First-principles data

Crystal & Symmetry & System & Functional & Remark & Highest-frequency Γ mode without LO–TO splitting [cm⁻¹] \\
\hline
ordered InP0.5Sb0.5 & R3m & - & DFT-PBE & without LO-TO splitting & 280 \\
SnSe2 & - & two-dimensional structure & revPBE & without LO-TO splitting & 246 \\